Calculated properties

compound  symmetry  theory  hole mass (harmonic mean over directions) [m_e]  highest zone-centre vibration of the computed cell [cm⁻¹]
MgZnGe2O6  R3  r2SCAN  2.279  710.0